Formula; Symmetry; Case; Theory; Remark; Result
GaInO4Zn; R3m; B_Ga defect; hybrid DFT (HSE06); the host's gap may be too narrow; "transition level above valence band (+1/0) 1.05 eV; transition level below conduction band (+1/0) 1.99 eV"
an extra La atom in amorphous Al2O3; -; mean over cells' lowest sites; DD-PBE0 on r²SCAN geometries; "not checked against measurements; a learned potential made the glass; a charge between them is left out, as it didn't stay on the guest"; transition level above valence band (+3/+1) 5.25 eV
β-N4Si3; -; Pd_Si defect, net spin 1 μB at charge -3 and 0 μB at charge -4; DD-r²SCAN; an unsure charge correction; "transition level above valence band (-3/-4) 5.20 eV; transition level below conduction band (-3/-4) 1.75 eV"
GaAl7N8; Cm; interstitial Cl, an ordered alloy; hybrid DFT (HSE06); "a lower state may be missing; the host's gap may be too narrow; this method missed its lab check"; "transition level above valence band (+1/-1) 3.19 eV; transition level below conduction band (+1/-1) 2.04 eV"
tellurantimony (Sb2Te3); -; B_i defect; HSE06 + a hydrogenic model with r²SCAN's band mass; "an unsure finite-size correction; a lower state may be missing; spin-orbit coupling matters here, and is left out; this method missed its lab check"; "transition level above valence band (+1/0) 0.43 eV; transition level below conduction band (+1/0) 0.00 eV"
Te-site F in free-standing 2H-MoTe2 single layer; -; -; dielectric-dependent range-separated hybrid r²SCAN; "the defect holds the carrier little better than the perfect sheet does; such values missed their lab check"; "transition level above valence band (0/-1) 1.70 eV; transition level below conduction band (0/-1) 0.21 eV; transition level relative to the vacuum level (0/-1) -3.70 eV"
2% biaxially compressed free-standing ML 2H-MoS2 containing one Cl_S defect; -; -; rev-vdW-DF2; such values missed their lab check; "transition level above valence band (+1/0) 1.14 eV; transition level below conduction band (+1/0) 0.67 eV; transition level relative to the vacuum level (+1/0) -4.93 eV; transition level above valence band (0/-1) 2.00 eV; transition level below conduction band (0/-1) -0.19 eV; transition level relative to the vacuum level (0/-1) -4.07 eV"
substitutional N at the O site in amorphous Ga2O3; -; at an O site originally bonded to Ga at 1.83 Å, Ga at 1.93 Å, Ga at 1.95 Å; hybrid DFT (HSE06); "a learned potential made the glass; not checked against measurements, and a related check on crystals missed; one site in one model"; transition level above valence band (+1/-1) 2.04 eV
tetragonal perovskite BaO3Ti; -; Cl_O defect, on the 1b site with 2 Ti neighbours at a mean 2.05 Å; DD-RSH-CAM; "the perfect host is probably unstable at 0 K; this method missed its lab check"; "transition level above valence band (+1/0) 3.48 eV; transition level below conduction band (+1/0) 0.88 eV"
one extra Ga atom in organosilicate glass (SiCOH) with a 1:1 methyl:Si ratio; -; mean over cells' lowest sites; DFT (r2SCAN); "not checked against measurements; the glass is a bond-switching model; inside a band"; transition level above valence band (+2/+1) -0.54 eV
m-HfO2; -; Ta_i defect, net spin 1 μB at charge +4 and 0 μB at charge +3; HISS; "the spin is unsure; an unsure charge correction; this method missed its lab check"; "transition level above valence band (+4/+3) 3.71 eV; transition level below conduction band (+4/+3) 2.87 eV"
isolated Pt adatom on a free-standing β-As monolayer; -; -; r²SCAN+rVV10; "depends on the cell's size; such values missed their lab check"; "transition level above valence band (-1/-2) 2.43 eV; transition level below conduction band (-1/-2) -0.51 eV; transition level relative to the vacuum level (-1/-2) -3.24 eV"
interstitial Pb in organosilicate glass (SiCOH) with a CH3/Si ratio of 2/3; -; mean over cells' lowest sites; DD-PBE0 on r²SCAN geometries; "not checked against measurements; the glass is a bond-switching model"; "transition level above valence band (+2/+1) 4.19 eV; transition level above valence band (+1/0) 5.88 eV"
BN; F-43m; Co on B's site; hybrid DFT (HSE06); "less sure for a partly filled d or f shell; the host's gap may be too narrow; this method missed its lab check"; "transition level above valence band (+1/0) 0.99 eV; transition level below conduction band (+1/0) 4.80 eV; transition level above valence band (0/-1) 2.15 eV; transition level below conduction band (0/-1) 3.64 eV"
vacancy of Se beside a vacancy of Se across the layer in free-standing monolayer SnSe (puckered); -; -; r²SCAN+rVV10; "an unsure charge correction; such values missed their lab check"; "transition level above valence band (+2/0) 0.26 eV; transition level below conduction band (+2/0) 1.13 eV; transition level relative to the vacuum level (+2/0) -4.40 eV"
CaF2; Fm-3m; Si_Ca defect; G₀W₀@r²SCAN + r²SCAN relaxation energies; "a charge may not be stable; an unsure finite-size correction; the host's gap may be too narrow; not converged with the cell's size; not checked against measurements"; transition level above valence band (-3/-4) 10.86 eV